Computed values

According to HSE06 hybrid DFT, GeSi5C2 in Pmm2 (+3.6% uniaxial strain along [100], other dimensions held) (remark: without LO-TO splitting) has a maximum zone-center phonon frequency (no LO-TO splitting) of 667 1/cm.

According to PET-OMAD-S (machine-learned potential), beta-Sn in I41/amd (+2% biaxial strain in the (110) plane, other dimensions held) (remark: without LO-TO splitting) has a maximum zone-center phonon frequency (no LO-TO splitting) of 120 1/cm. In experiments on unstrained Sn (β-Sn, I41/amd), the highest zone-centre phonon is 132.5 cm⁻¹ (Γ5 mode, neutron scattering).

According to GGA-PBEsol, the yttrium indium sulfide YIn<sub>2</sub>S<sub>3</sub> in P-3m1, trigonal (lattice fixed to that of YSc<sub>2</sub>S<sub>3</sub>) (remark: without LO-TO splitting) has a maximum zone-center phonon frequency (no LO-TO splitting) of 299 1/cm.

At the SevenNet-l3i5 (machine-learned potential) level, the Mo-Ru-Al compound Mo<sub>2</sub>Ru<sub>3</sub>Al in Cmmm, orthorhombic (remark: without LO-TO splitting) shows a maximum zone-center phonon frequency (no LO-TO splitting) of 237 1/cm.

According to GGA-PBEsol, the W-Mo compound WMo<sub>2</sub> in Fmmm, orthorhombic (remark: without LO-TO splitting) has a maximum zone-center phonon frequency (no LO-TO splitting) of 242 1/cm.

At the r2SCAN meta-GGA level, the Rh-Cd-Li compound Rh<sub>2</sub>CdLi<sub>3</sub> in Cmmm, orthorhombic (remark: without LO-TO splitting) shows a maximum zone-center phonon frequency (no LO-TO splitting) of 444 1/cm.

At the PET-OMat-S+D3(BJ) (machine-learned potential) level, the Mn-Co-Al compound Mn<sub>2</sub>CoAl in F-43m, cubic (remark: without LO-TO splitting) shows a maximum zone-center phonon frequency (no LO-TO splitting) of 379 1/cm.

According to GGA-PBEsol, C4 Cr1 Hf1 Si2 in P3m1, trigonal (remark: without LO-TO splitting) has a maximum zone-center phonon frequency (no LO-TO splitting) of 857 1/cm.

According to r2SCAN meta-GGA, Li<sub>2</sub>TiF<sub>6</sub> (lithium hexafluorotitanate) in P-31m, trigonal ([0001]–[1-100] shear strain: +2.25%) (remark: without LO-TO splitting) has a maximum zone-center phonon frequency (no LO-TO splitting) of 606 1/cm.

According to vdW-DF-cx, F4 I1 N1 O1 in I4cm, tetragonal (3 GPa) (remark: without LO-TO splitting) has a maximum zone-center phonon frequency (no LO-TO splitting) of 2050 1/cm.

According to Stillinger-Weber (force field), CdZn4SeTe4 in R3m (-1.2% biaxial strain in the (10-10) plane) (remark: without LO-TO splitting) has a maximum zone-center phonon frequency (no LO-TO splitting) of 303 1/cm.

According to r2SCAN meta-GGA, Na3InI2Cl4 in P-1 (remark: without LO-TO splitting) has a maximum zone-center phonon frequency (no LO-TO splitting) of 232 1/cm.